Calculations on the aqueous conversion of [Co(C3H4N2)2(OH)(H2O)2]⁺ (trigonal bipyramidal, quartet, ligand bound by 2 ring N, protonated at ring N ×2) to [Co(C3H4N2)2(OH)(H2O)3]⁺ (octahedral, quartet, ligand bound by 2 ring N, protonated at ring N ×2) (balanced by liquid water; ligand, in any protonation state: imidazole) with ωB97M-V/SMD//B3LYP-D4 with 12 explicit outer waters and a learned potential's vibrations (remark: not checked against measurements; unsure by about 10 kJ/mol) yield a standard Gibbs energy change at 25 °C of 10.0 kJ/mol. Calculations on the aqueous conversion of [Ge(C2H5NO2)(OH)(H2O)]⁺ (trigonal pyramidal, singlet, ligand bound by 1 carboxyl O, protonated at amine N) to [Ge(C2H4NO2)(H2O)2]⁺ (seesaw, singlet, ligand bound by 1 amine N and 1 carboxyl O) (balanced by liquid water; ligand, in any protonation state: glycinate) with r²SCAN-D4/SMD//B3LYP-D4 with no outer waters (remark: not checked against measurements) yield a standard Gibbs energy change at 25 °C of 13.0 kJ/mol. Calculations on the aqueous conversion of [Fe(C6H5O2)(H2O)4]⁺ (octahedral, quintet, ligand bound by 1 phenolic O and 1 phenolic OH, protonated at coordinated phenolic O) to [Fe(C6H5O2)(H2O)3]⁺ (trigonal bipyramidal, quintet, ligand bound by 1 phenolic O and 1 phenolic OH, protonated at coordinated phenolic O) (balanced by liquid water; ligand, in any protonation state: catecholate) with LC-ωPBE-D3(BJ)/SMD//B3LYP-D4 with no outer waters (remark: not checked against measurements) yield a standard Gibbs energy change at 25 °C of 7.1 kJ/mol. With LC-ωPBE-D3(BJ)/SMD//B3LYP-D4 with no outer waters, we obtain for the aqueous conversion of [Mn(C6H5O7)(H2O)3] (octahedral, quintet, ligand bound by 1 alcohol O and 2 carboxyl O, protonated at carboxyl O) to [Mn(C6H6O7)(OH)(H2O)2] (octahedral, quintet, ligand bound by 1 alcohol OH and 2 carboxyl O, protonated at carboxyl O and coordinated alcohol O) (balanced by liquid water; ligand, in any protonation state: citrate) (remark: not checked against measurements) a standard Gibbs energy change at 25 °C of 1.0 kJ/mol. Calculations on the aqueous conversion of [CeF2(OH)(H2O)4]⁺ (capped trigonal prismatic, singlet) to [CeF2(OH)(H2O)3]⁺ (octahedral, singlet) (balanced by liquid water) with ωB97M-V/SMD//B3LYP-D4 with 12 explicit outer waters and a learned potential's vibrations (remark: not checked against measurements; unsure by about 10 kJ/mol) yield a standard Gibbs energy change at 25 °C of 16.0 kJ/mol. With ωB97M-V/SMD//B3LYP-D4 with 12 explicit outer waters and a learned potential's vibrations, we obtain for the aqueous conversion of [La(NO3)(OH)(H2O)6]⁺ (square antiprismatic, singlet, ligand bound by 1 O) to [La(NO3)(OH)(H2O)5]⁺ (capped trigonal prismatic, singlet, ligand bound by 1 O) (balanced by liquid water; ligand, in any protonation state: nitrate) (remark: not checked against measurements; unsure by about 10 kJ/mol) a standard Gibbs energy change at 25 °C of 18.0 kJ/mol. With LC-ωPBE-D3(BJ)/SMD//B3LYP-D4 with no outer waters, we obtain for the aqueous conversion of [Ti(C6H6O7)(OH)(H2O)2] (distorted octahedral, doublet, ligand bound by 1 alcohol OH and 2 carboxyl O, protonated at carboxyl O and coordinated alcohol O) to [Ti(C6H5O7)(H2O)4] (pentagonal bipyramidal, doublet, ligand bound by 1 alcohol O and 2 carboxyl O, protonated at carboxyl O) (balanced by liquid water; ligand, in any protonation state: citrate) (remark: not checked against measurements) a standard Gibbs energy change at 25 °C of 21.4 kJ/mol. With LC-ωPBE-D3(BJ)/SMD//B3LYP-D4 with no outer waters, we obtain for the aqueous conversion of [GeF(OH)(H2O)2] (seesaw, singlet) to [GeF(OH)] (bent, singlet) (balanced with H2O(l)) (remark: not checked against measurements) a standard Gibbs energy change at 25 °C of -4.9 kJ/mol. With r²SCAN-D4/SMD//B3LYP-D4 with no outer waters, we obtain for the aqueous conversion of [ReO3(C2H4NO2)(H2O)] (distorted octahedral, singlet, ligand bound by 1 amine N and 1 carboxyl O) to [ReO3(C2H4NO2)] (trigonal bipyramidal, singlet, ligand bound by 1 amine N and 1 carboxyl O) (balanced by liquid water; ligand, in any protonation state: glycinate) (remark: not checked against measurements) a standard Gibbs energy change at 25 °C of 15.7 kJ/mol. With PBE0-D3(BJ)/SMD//B3LYP-D4 with no outer waters, we obtain for the aqueous conversion of [V(C2H4O2)(OH)(H2O)4]²⁺ (octahedral, triplet, ligand bound by 1 carboxyl O, protonated at carboxyl O) to [V(C2H3O2)(H2O)6]²⁺ (capped trigonal prismatic, triplet, ligand bound by 1 carboxyl O) (balanced by liquid water; ligand, in any protonation state: acetate) (remark: not checked against measurements) a standard Gibbs energy change at 25 °C of 44.7 kJ/mol. With ωB97M-V/SMD//B3LYP-D4 with no outer waters, we obtain for the aqueous conversion of [Sr(C6H5O2)(H2O)7]⁺ (square antiprismatic, singlet, ligand bound by 1 phenolic O, protonated at phenolic O) to [Sr(C6H5O2)(H2O)6]⁺ (dodecahedral, singlet, ligand bound by 1 phenolic O and 1 phenolic OH, protonated at coordinated phenolic O) (balanced by liquid water; ligand, in any protonation state: catecholate) (remark: not checked against measurements) a standard Gibbs energy change at 25 °C of -5.4 kJ/mol. With r²SCAN-D4/SMD//B3LYP-D4 with no outer waters, we obtain for the aqueous conversion of [Au(C2H3N3)2(H2O)2]³⁺ (square planar, singlet, ligand bound by 2 ring N, protonated at ring N ×2) to [Au(C2H3N3)(C2H4N3)(OH)(H2O)]³⁺ (square planar, singlet, ligand bound by 2 ring N, protonated at ring N ×3) (balanced by liquid water; ligand, in any protonation state: 1,2,4-triazole) (remark: not checked against measurements) a standard Gibbs energy change at 25 °C of -2.7 kJ/mol. With r²SCAN-D4/SMD//B3LYP-D4 with no outer waters, we obtain for the aqueous conversion of [Ba(C4H5O6)(H2O)8]⁺ (tricapped trigonal prismatic, singlet, ligand bound by 1 carboxyl O, protonated at alcohol O ×2 and carboxyl O) to [Ba(C4H5O6)(H2O)6]⁺ (tricapped trigonal prismatic, singlet, ligand bound by 2 alcohol OH and 1 carboxyl O, protonated at carboxyl O and coordinated alcohol O ×2) (balanced by liquid water; ligand, in any protonation state: L-tartrate) (remark: not checked against measurements) a standard Gibbs energy change at 25 °C of 16.0 kJ/mol. With ωB97M-V/SMD//B3LYP-D4 with 12 explicit outer waters and a learned potential's vibrations, we obtain for the aqueous conversion of [Fe(C2H7NO)(OH)(H2O)2]⁺ (trigonal bipyramidal, quintet, ligand bound by 1 alcohol OH and 1 amine N, protonated at coordinated alcohol O) to [Fe(C2H7NO)(OH)(H2O)4]⁺ (octahedral, quintet, ligand bound by 1 amine N, protonated at alcohol O) (balanced by liquid water; ligand, in any protonation state: ethanolamine) (remark: not checked against measurements; unsure by about 10 kJ/mol) a standard Gibbs energy change at 25 °C of 13.0 kJ/mol. Calculations on the aqueous conversion of [Zr(P2O7)(H2O)6] (square antiprismatic, singlet, ligand bound by 2 phosphoryl O) to [Zr(HP2O7)(OH)(H2O)3] (pentagonal bipyramidal, singlet, ligand bound by 3 phosphoryl O, protonated at phosphoryl O) (balanced by liquid water; ligand, in any protonation state: pyrophosphate) with LC-ωPBE-D3(BJ)/SMD//B3LYP-D4 with no outer waters (remark: not checked against measurements) yield a standard Gibbs energy change at 25 °C of -24.0 kJ/mol. With PBE0-D3(BJ)/SMD//B3LYP-D4 with no outer waters, we obtain for the aqueous conversion of [Ca(C2HO4)(H2O)6]⁺ (dodecahedral, singlet, ligand bound by 2 carboxyl O, protonated at carboxyl O) to [Ca(C2HO4)(H2O)7]⁺ (dodecahedral, singlet, ligand bound by 1 carboxyl O, protonated at carboxyl O) (balanced by liquid water; ligand, in any protonation state: oxalate) (remark: not checked against measurements) a standard Gibbs energy change at 25 °C of 10.2 kJ/mol. Calculations on the aqueous conversion of [In(C2H3N3)2(OH)(H2O)3]²⁺ (octahedral, singlet, ligand bound by 2 ring N, protonated at ring N ×2) to [In(C2H3N3)2(OH)(H2O)4]²⁺ (pentagonal bipyramidal, singlet, ligand bound by 2 ring N, protonated at ring N ×2) (balanced by liquid water; ligand, in any protonation state: 1,2,4-triazole) with PBE0-D3(BJ)/SMD//B3LYP-D4 with no outer waters (remark: not checked against measurements) yield a standard Gibbs energy change at 25 °C of 10.8 kJ/mol. Calculations on the aqueous conversion of [Ca(C6H5O7)(OH)(H2O)3]²⁻ (distorted capped trigonal prismatic, singlet, ligand bound by 1 alcohol OH and 2 carboxyl O, protonated at coordinated alcohol O) to [Ca(C6H4O7)(H2O)5]²⁻ (capped trigonal prismatic, singlet, ligand bound by 1 alcohol O and 1 carboxyl O) (balanced by liquid water; ligand, in any protonation state: citrate) with PBE0-D3(BJ)/SMD//B3LYP-D4 with no outer waters (remark: not checked against measurements) yield a standard Gibbs energy change at 25 °C of 32.1 kJ/mol. With r²SCAN-D4/SMD//B3LYP-D4 with no outer waters, we obtain for the aqueous conversion of [Ga(NO3)3(H2O)3] (octahedral, singlet, ligand bound by 3 O) to [Ga(NO3)3(H2O)2] (octahedral, singlet, ligand bound by 4 O) (balanced by liquid water; ligand, in any protonation state: nitrate) (remark: not checked against measurements) a standard Gibbs energy change at 25 °C of 8.7 kJ/mol. Calculations on the aqueous conversion of [TiCl2(OH)3(H2O)]²⁻ (distorted octahedral, doublet) to [TiCl2(OH)3]²⁻ (trigonal bipyramidal, doublet) (balanced by liquid water) with r²SCAN-D4/SMD//B3LYP-D4 with no outer waters (remark: not checked against measurements) yield a standard Gibbs energy change at 25 °C of -10.4 kJ/mol. Calculations on the aqueous conversion of [Bi(H2PO4)2(H2O)4]⁺ (distorted pentagonal pyramidal, singlet, ligand bound by 2 phosphoryl O, protonated at phosphoryl O ×4) to [Bi(H2PO4)2(H2O)5]⁺ (pentagonal bipyramidal, singlet, ligand bound by 2 phosphoryl O, protonated at phosphoryl O ×4) (balanced by liquid water; ligand, in any protonation state: phosphate) with ωB97M-V/SMD//B3LYP-D4 with no outer waters (remark: not checked against measurements) yield a standard Gibbs energy change at 25 °C of 13.9 kJ/mol. Calculations on the aqueous conversion of [Cu(C3H4N2)2(OH)(H2O)2]⁺ (square pyramidal, doublet, ligand bound by 2 ring N, protonated at ring N ×2) to [Cu(C3H3N2)(C3H4N2)(H2O)3]⁺ (square pyramidal, doublet, ligand bound by 2 ring N, protonated at ring N) (balanced by liquid water; ligand, in any protonation state: pyrazole) with r²SCAN-D4/SMD//B3LYP-D4 with no outer waters (remark: not checked against measurements) yield a standard Gibbs energy change at 25 °C of 7.8 kJ/mol. Calculations on the aqueous conversion of [Pb(CH2N5)(OH)(H2O)3] (roughly square pyramidal, singlet, ligand bound by 1 ring N) to [Pb(CH2N5)(OH)(H2O)2] (seesaw, singlet, ligand bound by 1 ring N) (balanced by liquid water; ligand, in any protonation state: 5-aminotetrazolate) with r²SCAN-D4/SMD//B3LYP-D4 with no outer waters (remark: not checked against measurements) yield a standard Gibbs energy change at 25 °C of -7.5 kJ/mol. With r²SCAN-D4/SMD//B3LYP-D4 with no outer waters, we obtain for the aqueous conversion of [MoO(C2H3O2)(OH)2(H2O)2] (distorted octahedral, doublet, ligand bound by 1 carboxyl O) to [MoO(C2H3O2)(OH)2(H2O)] (square pyramidal, doublet, ligand bound by 1 carboxyl O) (balanced by liquid water; ligand, in any protonation state: acetate) (remark: not checked against measurements) a standard Gibbs energy change at 25 °C of -7.9 kJ/mol.